crystal & space group & method & remark & result \\
\hline
GaInCu2Se4 & #82 & PBEsol & - & a-axis length 5.675 Å; c lattice constant 11.38 Å; volumetric mass density 5.689 g/cc; mean distance to the closest neighbouring atom 2.426 Å; distance from indium to the closest atom in its first coordination shell 2.604 Å; longest In bond length in the first coordination shell 2.604 Å \\
Sb2SiO5 & #36 & PBE & - & electron effective mass 0.40 m_e \\
Ga2AlIn3As6 & #157 & PET-OMAD-S (machine-learned potential) & without LO-TO splitting & highest-frequency Γ mode without LO–TO splitting 323 cm⁻¹ \\
GeCdZn4O6 & Cm & HSE06 & - & computed bandgap energy 1.70 eV \\